formula  system  functional  remark  result
adsorbed rhodium cluster of 3 atoms on the clean Ta-terminated θ-TaN(0001) surface  most favorable adsorption geometry found, cluster unreacted with the surface  RPBE  the same calculation in r2SCAN+rVV10 missed its lab check  binding energy per atom against isolated adatoms (positive if bound) -0.11 eV; energy to detach one atom as an isolated adatom -0.11 eV; energy per atom relative to the bulk metal -1.11 eV; binding energy per atom against free atoms (positive if bound) 6.09 eV
Cu_5 cluster on the clean Ti-terminated TiN(111) surface  most favorable adsorption geometry found, cluster unreacted with the surface  r2SCAN+rVV10  this method missed its lab check; a larger cell may hold a lower, longer shape; the slab's magnetism may be an artefact  binding energy per atom against isolated adatoms (positive if bound) 0.29 eV; energy per atom relative to the bulk metal 0.03 eV; binding energy per atom against free atoms (positive if bound) 4.10 eV; energy to split into adsorbed clusters of 3 and 2 atoms 0.43 eV
a 3-atom Bi cluster on Si(100)-(2×1), with one H on each dimer atom  lowest form found, unreacted with the surface  r2SCAN+rVV10  this method missed its lab check; rests on an intact structure that is metastable against reacting with the surface  binding energy per atom against isolated adatoms (positive if bound) 1.37 eV; energy to detach one atom as an isolated adatom 2.08 eV; binding energy per atom against free atoms (positive if bound) 1.63 eV
Co2 cluster adsorbed on clean ZrN(100)  most favorable adsorption geometry found, cluster unreacted with the surface  RPBE  the same calculation in r2SCAN+rVV10 missed its lab check  binding energy per atom against isolated adatoms (positive if bound) 0.41 eV; energy to detach one atom as an isolated adatom 0.82 eV; energy per atom relative to the bulk metal 1.47 eV; binding energy per atom against free atoms (positive if bound) 2.88 eV
Ni_3 cluster on the clean m-HfO$_{2}$($\bar{1}$11) surface  most favorable adsorption geometry found, cluster unreacted with the surface  r2SCAN+rVV10  this method missed its lab check; rests on an intact structure that is metastable against reacting with the surface  binding energy per atom against isolated adatoms (positive if bound) 0.89 eV; energy to detach one atom as an isolated adatom 1.20 eV
Pt3 cluster adsorbed on clean TaC(100)  most favorable adsorption geometry found, cluster unreacted with the surface  r2SCAN+rVV10  this method missed its lab check  binding energy per atom against isolated adatoms (positive if bound) 0.47 eV; energy to detach one atom as an isolated adatom 0.70 eV; energy per atom relative to the bulk metal 0.57 eV; binding energy per atom against free atoms (positive if bound) 5.54 eV
3-atom Cu cluster on bare Si0.5Ge0.5(100), with buckled dimers (p(2×2))  most favorable adsorption geometry found, cluster unreacted with the surface  rev-vdW-DF2  the same calculation in r2SCAN+rVV10 missed its lab check  binding energy per atom against isolated adatoms (positive if bound) 0.47 eV; energy per atom relative to the bulk metal 0.66 eV; binding energy per atom against free atoms (positive if bound) 2.94 eV
Ir6 cluster adsorbed on clean TiC(100)  most favorable adsorption geometry found, cluster unreacted with the surface  RPBE  the same calculation in r2SCAN+rVV10 missed its lab check; a larger cell may hold a lower, longer shape  binding energy per atom against isolated adatoms (positive if bound) 1.08 eV; energy per atom relative to the bulk metal 1.07 eV; binding energy per atom against free atoms (positive if bound) 5.46 eV; energy to split into adsorbed clusters of 3 and 3 atoms 1.67 eV
a 6-atom Mn cluster on monolayer WSe2  lowest form found, unreacted with the surface  DFT (PBEsol)  the same calculation in r2SCAN+rVV10 missed its lab check  binding energy per atom against isolated adatoms (positive if bound) 1.37 eV; energy to detach one atom as an isolated adatom 1.59 eV; binding energy per atom against free atoms (positive if bound) 2.17 eV; energy to split into adsorbed clusters of 4 and 2 atoms 2.73 eV; energy to split into adsorbed clusters of 3 and 3 atoms 2.59 eV
a 3-atom Mg cluster on Cu(111)  lowest form found, unreacted with the surface  DFT (PBEsol)  the same calculation in r2SCAN+rVV10 missed its lab check  binding energy per atom against isolated adatoms (positive if bound) -0.05 eV; energy to detach one atom as an isolated adatom 0.02 eV; energy per atom relative to the bulk metal -0.19 eV; binding energy per atom against free atoms (positive if bound) 1.90 eV
Rh_6 supported on α-cristobalite SiO$_{2}$(101) with Si-CH$_{3}$ groups at a coverage of 4.9 nm⁻²  most favorable adsorption geometry found, cluster unreacted with the surface  r2SCAN+rVV10  this method missed its lab check; an atom lies within the surface; rests on an intact structure that is metastable against reacting with the surface  binding energy per atom against isolated adatoms (positive if bound) 1.56 eV; energy to detach one atom as an isolated adatom 2.34 eV
W_n cluster (n = 5) adsorbed on a 1T-phase HfS$_{2}$ monolayer  most favorable adsorption geometry found, cluster unreacted with the surface  rev-vdW-DF2  the same calculation in r2SCAN+rVV10 missed its lab check; rests on an intact structure that is metastable against reacting with the surface  binding energy per atom against isolated adatoms (positive if bound) 0.70 eV; energy to detach one atom as an isolated adatom 1.30 eV; energy per atom relative to the bulk metal 2.92 eV; binding energy per atom against free atoms (positive if bound) 5.81 eV; energy to split into adsorbed clusters of 3 and 2 atoms 3.41 eV
supported Ru cluster (5 atoms) on clean TiO$_{2}$(110) in the rutile structure  most favorable adsorption geometry found, cluster unreacted with the surface  r2SCAN+rVV10  this method missed its lab check; depends on the slab's thickness  binding energy per atom against isolated adatoms (positive if bound) 1.74 eV; energy to detach one atom as an isolated adatom 2.54 eV; energy per atom relative to the bulk metal 2.42 eV; binding energy per atom against free atoms (positive if bound) 4.25 eV; energy to split into adsorbed clusters of 3 and 2 atoms 2.60 eV
Cu6 cluster adsorbed on clean GaAs(110)  most favorable adsorption geometry found, cluster unreacted with the surface  DFT (PBEsol)  the same calculation in r2SCAN+rVV10 missed its lab check; an atom lies within the surface; a larger cell may hold a lower, longer shape; rests on an intact structure that is metastable against reacting with the surface  binding energy per atom against isolated adatoms (positive if bound) 0.73 eV; energy per atom relative to the bulk metal 0.84 eV; binding energy per atom against free atoms (positive if bound) 3.23 eV; energy to split into adsorbed clusters of 4 and 2 atoms 0.43 eV; energy to split into adsorbed clusters of 3 and 3 atoms 1.12 eV
a 4-atom Cu cluster on Ru(0001), with a quarter layer of O in hcp hollows (2×2)  lowest form found, unreacted with the surface  r2SCAN+rVV10  this method missed its lab check; rests on an intact structure that is metastable against reacting with the surface; the slab's magnetism may be an artefact  binding energy per atom against isolated adatoms (positive if bound) 0.40 eV; energy to detach one atom as an isolated adatom 0.45 eV; energy per atom relative to the bulk metal 0.58 eV; binding energy per atom against free atoms (positive if bound) 3.56 eV; energy to split into adsorbed clusters of 2 and 2 atoms 0.85 eV
Ru6 cluster adsorbed on clean IrO$_{2}$(110)  most favorable adsorption geometry found, cluster unreacted with the surface  r2SCAN+rVV10  this method missed its lab check; may include a change of the surface itself; the thin slab distorts  binding energy per atom against isolated adatoms (positive if bound) 1.11 eV; energy to detach one atom as an isolated adatom 1.17 eV
a 6-atom Ag cluster on bare WC(0001), ending in W  lowest form found, unreacted with the surface  RPBE  the same calculation in r2SCAN+rVV10 missed its lab check; a larger cell may hold a lower, longer shape  binding energy per atom against isolated adatoms (positive if bound) -0.01 eV; energy to detach one atom as an isolated adatom 0.01 eV; energy per atom relative to the bulk metal -0.15 eV; binding energy per atom against free atoms (positive if bound) 2.17 eV; energy to split into adsorbed clusters of 4 and 2 atoms 0.19 eV; energy to split into adsorbed clusters of 3 and 3 atoms 0.15 eV
Cu cluster of 4 atoms on the hydroxylated α-Al$_{2}$O$_{3}$(0001) surface, with 15.3 bridging OH per nm²  most favorable adsorption geometry found, cluster unreacted with the surface  HSE06+D3(BJ)//r2SCAN+rVV10  the same calculation in r2SCAN+rVV10 missed its lab check  binding energy per atom against isolated adatoms (positive if bound) 1.08 eV; binding energy per atom against free atoms (positive if bound) 1.89 eV; energy to split into adsorbed clusters of 2 and 2 atoms 0.85 eV
5-atom Sb nucleus on a W(110) substrate  most favorable adsorption geometry found, cluster unreacted with the surface  RPBE  the same calculation in r2SCAN+rVV10 missed its lab check  binding energy per atom against isolated adatoms (positive if bound) -0.19 eV; binding energy per atom against free atoms (positive if bound) 3.98 eV; energy to split into adsorbed clusters of 3 and 2 atoms -0.21 eV
2-atom Cu nanocluster on the (0001) face of 4H-SiC, with one hydrogen atom bound to each outermost silicon atom  most favorable adsorption geometry found, cluster unreacted with the surface  r2SCAN+rVV10  this method missed its lab check; rests on an intact structure that is metastable against reacting with the surface  binding energy per atom against isolated adatoms (positive if bound) 0.90 eV; energy to detach one atom as an isolated adatom 1.81 eV; energy per atom relative to the bulk metal 2.49 eV; binding energy per atom against free atoms (positive if bound) 1.65 eV
2-atom W cluster on the unpassivated (001) surface of β-Mo$_{2}$N-type tetragonal W$_{2}$N  most favorable adsorption geometry found, cluster unreacted with the surface  RPBE  the same calculation in r2SCAN+rVV10 missed its lab check; rests on an intact structure that is metastable against reacting with the surface; the surface is metastable, as it has a lower form  binding energy per atom against isolated adatoms (positive if bound) 0.18 eV; energy to detach one atom as an isolated adatom 0.36 eV; energy per atom relative to the bulk metal 2.31 eV; binding energy per atom against free atoms (positive if bound) 5.34 eV
Sb_5 cluster on graphene  most favorable adsorption geometry found, cluster unreacted with the surface  r2SCAN+rVV10  this method missed its lab check  binding energy per atom against isolated adatoms (positive if bound) 2.06 eV; energy to detach one atom as an isolated adatom 1.44 eV; binding energy per atom against free atoms (positive if bound) 2.23 eV; energy to split into adsorbed clusters of 3 and 2 atoms 2.33 eV
Cu4 cluster adsorbed on monolayer MoTe$_{2}$  most favorable adsorption geometry found, cluster unreacted with the surface  HSE06+D3(BJ)//r2SCAN+rVV10  the same calculation in r2SCAN+rVV10 missed its lab check  binding energy per atom against isolated adatoms (positive if bound) 0.47 eV; binding energy per atom against free atoms (positive if bound) 2.09 eV; energy to split into adsorbed clusters of 2 and 2 atoms 1.23 eV
Ti3 cluster adsorbed on clean RuO$_{2}$(110)  lowest-energy motif found, surface reactions not excluded  r2SCAN+rVV10  this method missed its lab check; it reacts with the surface, and a lower structure may well be missing; the slab's magnetism may be an artefact  binding energy per atom against isolated adatoms (positive if bound) 1.23 eV; energy per atom relative to the bulk metal -4.10 eV; binding energy per atom against free atoms (positive if bound) 8.97 eV
a 3-atom Pt cluster on bare MgO(100)  lowest form found, unreacted with the surface  DFT (PBEsol)  the same calculation in r2SCAN+rVV10 missed its lab check  binding energy per atom against isolated adatoms (positive if bound) 1.05 eV; energy to detach one atom as an isolated adatom 2.28 eV; energy per atom relative to the bulk metal 2.48 eV
Co2 cluster adsorbed on clean InP(110)  lowest-energy motif found, surface reactions not excluded  HSE06+D3(BJ)//r2SCAN+rVV10  the same calculation in r2SCAN+rVV10 missed its lab check; an atom lies within the surface; it reacts with the surface, and a lower structure may well be missing; the program warned about an electronic state  binding energy per atom against isolated adatoms (positive if bound) 0.55 eV; binding energy per atom against free atoms (positive if bound) 2.65 eV
a 5-atom In cluster on Mo(110)  lowest form found, unreacted with the surface  r2SCAN+rVV10  this method missed its lab check; a larger cell may hold a lower, longer shape  binding energy per atom against isolated adatoms (positive if bound) 0.23 eV; energy to detach one atom as an isolated adatom 0.27 eV; binding energy per atom against free atoms (positive if bound) 3.57 eV; energy to split into adsorbed clusters of 3 and 2 atoms 0.39 eV
a 6-atom Au cluster on Ir(111)  lowest form found, unreacted with the surface  DFT (PBEsol)  the same calculation in r2SCAN+rVV10 missed its lab check; a larger cell may hold a lower, longer shape  binding energy per atom against isolated adatoms (positive if bound) 0.27 eV; energy to detach one atom as an isolated adatom 0.44 eV; energy per atom relative to the bulk metal 0.10 eV; binding energy per atom against free atoms (positive if bound) 3.63 eV; energy to split into adsorbed clusters of 4 and 2 atoms 0.65 eV; energy to split into adsorbed clusters of 3 and 3 atoms 0.75 eV
4-atom Ta nucleus on a Ti(0001) substrate  most favorable adsorption geometry found, cluster unreacted with the surface  DFT (PBEsol)  the same calculation in r2SCAN+rVV10 missed its lab check; the program warned about an electronic state; the slab's magnetism may be an artefact  binding energy per atom against isolated adatoms (positive if bound) 1.08 eV; energy to detach one atom as an isolated adatom 1.14 eV; energy per atom relative to the bulk metal 0.99 eV; binding energy per atom against free atoms (positive if bound) 7.95 eV; energy to split into adsorbed clusters of 2 and 2 atoms 1.86 eV
Mn_3 on clean Ge(100)-p(2×2) with buckled dimers  lowest-energy motif found, surface reactions not excluded  r2SCAN+rVV10  this method missed its lab check; an atom lies within the surface; may include a change of the surface itself; it reacts with the surface, and a lower structure may well be missing  binding energy per atom against isolated adatoms (positive if bound) 0.20 eV
2-atom Ir cluster on a single sheet of h-BN  most favorable adsorption geometry found, cluster unreacted with the surface  rev-vdW-DF2  the same calculation in r2SCAN+rVV10 missed its lab check  binding energy per atom against isolated adatoms (positive if bound) 1.95 eV; energy to detach one atom as an isolated adatom 3.90 eV; energy per atom relative to the bulk metal 4.75 eV; binding energy per atom against free atoms (positive if bound) 2.96 eV
Au_4/β-Mo$_{2}$N(001) (bare surface)  most favorable adsorption geometry found, cluster unreacted with the surface  RPBE  the same calculation in r2SCAN+rVV10 missed its lab check  binding energy per atom against isolated adatoms (positive if bound) -0.15 eV; energy per atom relative to the bulk metal -0.30 eV; binding energy per atom against free atoms (positive if bound) 2.76 eV; energy to split into adsorbed clusters of 2 and 2 atoms 1.78 eV